Computed values

WMo2S6 in Cm was studied in optB88-vdW, where its atomic volume equals 18.4 Å^3/atom.